First-principles data

Calculations on V on Si's site at the Frank partial of vacancy type in Si in #227 (Burgers vector 1/3⟨111⟩, line along ⟨110⟩, fault plane (111), core structure: 5/7 ring, with every atom fourfold, one defect per 15.4 Å of line) with DFT-r2SCAN (remark: this method missed its lab check) yield a binding energy to the dislocation (positive = attractive) for a mid-gap Fermi level, charge state 0 at the core and -1 in the bulk of 1.87 eV, an Eb to the dislocation (q = 0, Eb > 0 attractive) of 2.16 eV and an Eb to the dislocation (q = -1, Eb > 0 attractive) of 1.67 eV.